Relaxed structures from a DFT study of interstitial O near the interface of orthorhombic Hf0.5Zr0.5O2(100) on amorphous SiO2

They can include metastable forms and reference structures, such as a clean host or a free molecule. Learned potentials proposed many of the starting structures, and made any amorphous part.

A periodic cell (Hf50O349Si74Zr50, charge -2), relaxed in HSE06:
523
Lattice="11.3553 11.343 0 -11.2586 11.343 0 0 0 25.8547" pbc="T T T"
O -1.607 7.984 0.024
O -1.583 19.314 0.042
O 2.899 5.997 0.114
O -0.097 10.247 0.053
O 6.751 12.457 0.136
O -0.087 21.565 0.087
O -6.357 7.639 0.243
O 4.961 7.628 0.223
O -4.041 8.841 0.25
O -4.506 12.369 0.181
O 2.929 17.342 0.164
O 0.372 6.794 0.312
O 7.254 8.849 0.316
O -1.943 13.217 0.271
O 9.341 13.21 0.307
O 0.394 18.134 0.33
O -8.886 10.905 0.383
O 2.458 10.927 0.376
O -6.392 15.45 0.404
O 4.953 15.501 0.396
Zr -2.148 15.457 0.946
Zr -2.168 4.133 0.965
Hf 1.131 4.998 0.997
Zr -8.887 13.149 0.974
Zr 2.462 13.172 0.973
Hf 1.146 16.327 0.978
Hf -7.771 9.295 1.082
Hf 3.569 9.3 1.059
Zr -0.014 8.593 1.22
Zr 4.631 5.823 1.298
Zr -4.479 10.665 1.316
Zr 6.805 10.753 1.255
Hf -5.381 14.086 1.349
Zr 4.688 17.191 1.324
Zr -0.012 19.926 1.278
Hf -3.08 7.404 1.408
Hf -0.799 11.944 1.444
Hf 5.952 14.149 1.361
Hf -3.052 18.702 1.414
Hf 10.459 11.895 1.494
O 8.713 10.725 1.778
O -2.515 10.751 1.754
O -7.039 12.897 1.756
O 4.291 12.962 1.79
O -0.349 15.035 1.846
O -4.655 17.438 1.784
O -0.374 3.758 1.856
O -4.723 6.235 1.884
O 1.861 8.479 1.875
O 1.889 19.798 1.896
O -6.025 10.065 2.406
O 5.345 10.074 2.399
O -3.589 14.63 2.425
O 7.719 14.717 2.414
O 0.899 1.062 2.469
O 2.01 3.358 2.459
O 0.987 12.421 2.455
O 2.057 14.733 2.456
O 3.118 5.547 2.591
O -2.422 5.632 2.597
O -1.416 7.947 2.572
O 4.133 7.884 2.604
O -2.362 16.904 2.555
O 3.215 16.911 2.644
O -1.414 19.253 2.586
O -7.169 7.896 2.675
O -0.281 10.243 2.689
O 6.516 12.407 2.733
O -4.805 12.331 2.76
O -0.3 21.557 2.755
O 0.673 6.171 2.918
O -3.835 8.732 2.948
O 0.747 17.494 2.912
O -8.327 10.724 3.031
O 3.041 10.728 3.022
O -5.998 15.271 2.98
O 5.333 15.426 2.991
O -1.517 1.715 3.071
O 7.431 8.477 3.098
O -1.468 12.961 3.111
Zr 0.252 2.845 3.621
Zr 2.4 7.322 3.617
Zr -6.706 11.833 3.609
Zr 4.676 11.827 3.637
Zr 0.296 14.174 3.625
Zr -4.228 16.397 3.606
Zr 2.455 18.661 3.635
Zr -4.244 5.145 3.659
Zr -2.031 9.706 3.736
Zr 9.112 9.59 3.926
Hf 3.438 4.071 4.015
Hf -1.003 6.318 4.035
Hf 5.564 8.466 3.972
Hf -5.666 8.595 3.973
Hf -10.099 10.852 3.997
Hf 1.277 10.864 3.976
Hf -3.324 13.142 4.036
Hf 8.012 13.235 4.009
Hf 3.479 15.414 4.017
Hf -0.955 17.596 4.005
O 5.548 6.282 4.22
O -0.951 4.271 4.525
O -5.468 6.548 4.482
O 1.174 8.788 4.458
O -3.201 11.103 4.543
O 8.201 11.305 4.495
O -7.773 13.314 4.451
O 3.584 13.328 4.454
O -0.933 15.56 4.537
O 1.325 20.13 4.522
O 0.499 1.267 5.025
O -6.243 10.347 5.029
O 5.203 10.293 5.022
O 0.586 12.605 5.014
O -1.51 19.285 5.045
O 2.764 5.794 5.095
O -1.74 8.11 5.066
O 3.72 8.119 5.143
O -3.963 14.887 5.065
O 7.352 14.953 5.07
O 2.83 17.146 5.113
O 1.676 3.541 5.233
O -2.822 5.85 5.231
O 1.741 14.875 5.234
O -2.87 17.177 5.158
O -7.349 8.078 5.279
O -0.585 10.39 5.278
O 6.246 12.68 5.332
O -0.558 21.686 5.343
O -5.051 12.638 5.366
O 7.917 9.292 5.649
O 0.214 6.547 5.713
O -4.341 8.829 5.668
O -8.833 11.089 5.718
O 2.558 11.082 5.675
O -6.617 15.533 5.729
O 4.745 15.617 5.708
O 0.302 17.813 5.695
O -2.079 13.374 5.757
O 9.263 13.439 5.758
O 6.042 7.92 5.927
Zr 4.648 6.368 6.198
Zr -2.169 4.11 6.312
Zr 0.094 8.638 6.269
Zr -4.457 10.894 6.301
Zr 6.958 10.961 6.275
Zr -8.939 13.137 6.272
Zr 2.382 13.118 6.272
Zr -2.182 15.453 6.298
Zr 4.626 17.687 6.29
Zr 0.111 19.925 6.288
Hf -3.304 18.782 6.536
Hf 1.413 5.147 6.65
Hf -3.181 7.448 6.598
Hf -7.667 9.682 6.617
Hf 3.735 9.651 6.583
Hf -0.892 11.984 6.607
Hf 10.42 12 6.621
Hf -5.4 14.238 6.683
Hf 5.922 14.252 6.668
Hf 1.42 16.452 6.66
O -4.874 6.262 7.117
O 1.923 8.623 7.136
O -4.843 17.213 7.107
O 1.981 19.903 7.142
O -0.335 4.036 7.185
O -2.628 10.849 7.183
O -7.121 13.058 7.18
O 4.189 13.133 7.192
O -0.325 15.315 7.17
O 8.689 11.079 7.357
O 0.833 1.158 7.593
O -1.405 7.978 7.645
O 5.468 10.283 7.638
O 0.889 12.472 7.567
O 3.183 5.693 7.685
O -5.909 10.237 7.654
O 7.688 14.817 7.72
O 3.194 17.008 7.692
O -1.377 19.338 7.663
O -0.269 10.232 7.828
O -3.59 14.741 7.753
O -2.478 17.056 7.813
O -0.216 21.577 7.842
O 2.016 3.416 7.937
O -2.524 5.723 7.855
O -7.034 7.985 7.882
O 4.25 8.033 7.891
O -4.73 12.485 8.002
O 6.559 12.58 8.004
O 2.037 14.735 7.952
O 0.776 6.301 8.329
O -3.78 8.6 8.329
O 7.505 8.565 8.315
O 3.1 10.851 8.337
O 0.802 17.63 8.331
O -1.5 1.859 8.448
O -8.237 10.829 8.38
O -1.465 13.075 8.441
O 5.3 15.352 8.417
O -6.006 15.192 8.491
Zr 0.204 2.921 8.95
Zr -4.353 5.241 8.91
Zr 2.511 7.445 8.862
Zr 9.244 9.744 8.86
Zr -2.064 9.758 8.879
Zr 4.803 11.998 8.942
Zr 0.222 14.232 8.94
Zr -4.32 16.537 8.927
Zr 2.543 18.784 8.872
Zr -6.519 12.001 8.959
Hf -10.086 10.842 9.148
Hf 1.252 10.826 9.117
Hf -1.066 17.795 9.149
Hf -1.076 6.445 9.178
Hf -5.6 8.724 9.285
Hf 5.706 8.736 9.278
Hf 8.006 13.284 9.347
Hf 3.479 15.393 9.342
Hf 3.437 4.058 9.351
Hf -3.319 13.27 9.354
O -5.587 6.635 9.694
O 5.705 6.627 9.667
O 1.231 8.787 9.661
O 1.274 20.129 9.663
O -0.958 4.398 9.847
O -0.937 15.713 9.818
O -2.986 11.283 10
O 8.339 11.312 10.04
O -7.718 13.322 10.011
O 3.615 13.335 10
O 0.661 1.24 10.099
O 0.743 12.568 10.07
O -1.693 8.183 10.234
O -6.13 10.485 10.244
O 5.187 10.499 10.239
O -1.657 19.522 10.244
O 2.743 5.854 10.259
O 2.792 17.183 10.252
O -2.877 5.999 10.405
O -0.567 10.405 10.359
O -3.94 15.045 10.44
O 7.372 15.071 10.404
O -2.832 17.329 10.393
O -0.535 21.738 10.363
O 1.625 3.568 10.637
O -7.408 8.218 10.559
O 3.909 8.23 10.568
O -5.049 12.807 10.649
O 1.664 14.903 10.63
O 6.27 12.823 10.651
O 7.03 8.985 10.943
O 0.03 6.592 11.011
O -4.285 8.976 10.953
O 4.727 15.671 11.048
O 0.065 17.919 10.996
O -9.029 10.862 11.13
O 2.297 10.858 11.108
O -2.069 13.573 11.138
O -6.582 15.679 11.065
O -2.136 2.246 11.164
Zr 4.47 6.432 11.439
Zr 0.143 8.697 11.439
Zr 4.519 17.764 11.44
Zr 0.176 20.025 11.437
Zr -2.248 4.303 11.49
Zr -9.082 12.91 11.514
Zr 2.241 12.907 11.492
Zr -2.197 15.64 11.48
Zr -4.57 10.98 11.688
Zr 6.756 10.993 11.683
Hf -1.288 11.764 11.659
Hf 10.004 11.768 11.663
Hf 1.241 5.292 11.847
Hf -3.065 7.583 11.828
Hf 1.284 16.631 11.832
Hf -3.02 18.923 11.821
O 6.398 6.41 12.148
Hf -5.345 14.407 12.11
Hf 5.968 14.408 12.098
O -4.909 6.4 12.157
O 1.819 8.28 12.309
Hf -7.958 9.513 12.303
Hf 3.361 9.527 12.312
O 1.86 19.606 12.3
O -0.435 4.021 12.526
O -0.383 15.355 12.507
O 0.265 1.506 12.596
O -2.858 11.149 12.61
O 8.451 11.155 12.639
O 0.325 12.843 12.575
O 3.008 5.851 12.83
O 3.055 17.182 12.821
O -1.408 8.21 12.88
O -0.346 10.36 12.946
O -1.364 19.544 12.884
O -0.299 21.695 12.94
O -2.517 5.834 12.993
O -7.806 12.365 12.987
O 3.509 12.351 12.973
O -2.471 17.166 12.984
O -6.154 10.419 13.084
O 5.169 10.418 13.085
O -5.187 12.632 13.149
O 6.127 12.638 13.146
O -6.68 7.758 13.183
O 4.629 7.763 13.189
O -3.803 15.173 13.238
O 7.507 15.182 13.229
O 1.891 3.298 13.281
O 1.947 14.631 13.265
Si 0.28 2.886 13.407
Si 0.338 14.223 13.386
O -4.009 8.311 13.532
O 7.304 8.312 13.528
Si -5.19 7.264 13.566
Si 6.121 7.268 13.564
O -6.724 14.785 13.582
O 4.584 14.779 13.569
O 0.806 5.881 13.772
Si -6.483 11.873 13.785
Si 4.835 11.872 13.779
O 0.851 17.209 13.762
Si -0.974 9.306 14.015
Si -0.925 20.644 14.013
Si -3.489 5.183 14.137
Si -3.438 16.522 14.135
O -8.593 9.874 14.181
O 2.717 9.886 14.192
Si 2.279 6.157 14.317
Si 2.324 17.484 14.307
Si 3.165 3.538 14.383
Si 3.215 14.869 14.371
O -4.809 6.051 14.616
O -4.758 17.394 14.608
O 0.3 8.764 14.832
O -0.217 14.027 14.842
O 0.35 20.096 14.826
O -0.268 2.683 14.866
O -2.11 9.612 15.129
O 9.208 9.612 15.136
O 2.897 4.92 15.168
O 2.52 7.469 15.207
Si 1.873 8.961 15.186
O 2.943 16.249 15.159
O 2.57 18.796 15.193
Si 1.923 20.287 15.174
O -6.515 12.026 15.416
O 4.801 12.025 15.411
O -2.615 5.004 15.485
O -8.396 13.734 15.493
O 2.911 13.719 15.478
O -2.567 16.349 15.486
O -10.896 11.647 15.999
O 0.391 11.651 15.978
Si -0.246 1.777 16.197
Si -0.198 13.132 16.18
Si -7.163 13.187 16.373
Si 4.144 13.182 16.364
O -1.797 7.367 16.464
O 5.107 14.493 16.541
O -1.745 18.708 16.472
Si -2.103 8.956 16.622
O 9.557 12.929 16.604
O -1.75 12.959 16.588
O -6.187 14.487 16.555
Si -2.036 20.3 16.628
Si -1.909 5.78 16.726
O 1.771 9.58 16.708
Si -1.859 17.122 16.73
O 1.839 20.9 16.697
O -0.515 5.025 17.065
Si 0.526 10.515 17.149
O -0.462 16.373 17.064
Si 0.607 21.84 17.154
O 0.534 2.647 17.314
O 0.594 14.002 17.289
O 7.539 14.409 17.337
O -3.529 9.155 17.423
O 7.8 9.165 17.431
O -0.873 9.698 17.392
O -3.765 14.397 17.381
O -0.799 21.034 17.396
Si -5.227 14.911 17.779
Si 6.078 14.918 17.756
O 3.715 12.749 17.875
O -7.601 12.756 17.881
Si -2.538 13.508 17.879
Si 8.747 13.51 17.867
Si -0.232 3.82 18.123
O -2.693 5.573 18.108
Si -0.167 15.166 18.116
O 6.129 16.493 18.149
O -2.643 16.903 18.111
O -5.177 16.49 18.164
O -10.435 11.321 18.517
O 0.791 11.377 18.501
O -1.577 3.1 18.708
O -3.096 12.251 18.704
O 8.142 12.279 18.701
O -1.502 14.439 18.714
Si -4.241 8.914 18.889
Si 7.093 8.918 18.895
Si -3.988 5.807 19.002
Si -3.933 17.148 19.01
O -5.719 14.082 19.074
O 5.598 14.088 19.053
O -5.851 9.061 19.189
O 5.482 9.066 19.193
O 0.653 4.33 19.345
O -4.015 7.378 19.283
O 7.318 7.379 19.282
Si 4.289 13.192 19.344
O 0.719 15.677 19.337
Si -7.035 13.191 19.355
O 1.304 6.885 19.685
O 1.334 18.235 19.697
O -3.523 9.941 19.907
O 7.811 9.949 19.912
O 0.645 9.376 19.995
Si 0.326 10.938 19.986
Si -2.792 11.371 20.016
Si 8.508 11.398 19.998
Si 0.374 22.278 19.989
O 10.08 11.237 20.108
O -6.602 11.868 20.146
O 4.738 11.876 20.139
O 0.609 20.702 20.068
O -1.232 11.154 20.201
O -3.857 5.066 20.421
Si 1.16 5.43 20.381
O -8.221 8.713 20.422
O 3.126 8.673 20.444
O -7.98 14.004 20.406
O 3.338 14.004 20.391
O -3.812 16.405 20.43
Si 1.213 16.773 20.383
Si 1.577 8.221 20.561
Si -6.617 8.792 20.617
Si 4.727 8.788 20.625
Si 1.599 19.567 20.58
O 2.621 5.082 20.936
O 2.68 16.43 20.926
O 1.06 11.76 21.147
O -10.268 11.75 21.166
O 5.122 15.689 21.235
O -3.294 12.202 21.278
O 8.041 12.211 21.285
O -6.194 15.692 21.255
O -6.105 7.449 21.364
O 5.277 7.459 21.366
Si 3.609 15.238 21.444
Si 3.55 3.893 21.46
O 0.177 5.541 21.663
O -6.249 9.94 21.701
O 5.079 9.946 21.704
Si -6.6 11.503 21.729
Si 4.736 11.512 21.722
Si -4.681 15.948 21.711
Si 6.628 15.958 21.703
O 0.237 16.866 21.675
O 1.024 7.971 22.064
O 1.109 19.283 22.098
O 7.283 14.598 22.249
O -4.033 14.582 22.251
O -8.017 11.74 22.404
O 3.316 11.761 22.384
Si -4.034 12.99 22.44
Si 7.295 13.006 22.44
O -5.534 12.405 22.538
O 5.799 12.41 22.538
Si -9.59 11.972 22.603
Si 1.743 11.983 22.581
O -4.798 5.772 22.833
Si 0.449 6.648 22.827
O -4.734 17.097 22.85
Si 0.507 17.966 22.848
Si -5.836 7.019 22.908
Si 5.515 7.024 22.912
O 3.328 3.649 23.047
O 3.394 14.997 23.033
O 1.362 2.111 23.174
O 1.432 13.459 23.164
O 4.118 6.7 23.63
O -0.896 6.779 23.698
O -10.116 10.901 23.707
O 1.235 10.908 23.688
O 4.148 18.004 23.659
O -0.847 18.114 23.703
O 1.644 6.258 23.817
O -5.142 8.219 23.764
O 6.23 8.203 23.779
O -3.193 12.724 23.795
O 8.14 12.756 23.796
O 1.68 17.562 23.858
Si 2.468 2.832 24.164
Si 2.538 14.183 24.154
Si 2.856 6.96 24.648
Si 2.891 18.283 24.68
O -7.995 13.052 24.98
O 3.347 13.072 24.977
O 2.699 8.482 25.152
O 2.743 19.811 25.162
Si -1.093 6.446 25.293
Si -5.434 8.674 25.273
Si 5.902 8.665 25.28
Si -10.209 11.071 25.3
Si 1.146 11.091 25.278
Si -3.333 13.223 25.302
Si 7.981 13.273 25.295
Si -1.057 17.788 25.298
O 1.847 3.566 25.519
O -0.605 4.813 25.543
O 1.914 14.917 25.508
O 5.216 10.092 25.616
O -3.828 14.721 25.649
O 7.517 14.779 25.641
O -0.562 16.144 25.551
O -6.101 10.095 25.659
O 0.546 1.189 25.817
O -2.646 5.903 25.842
O 0.639 12.554 25.79
O -2.607 17.226 25.809
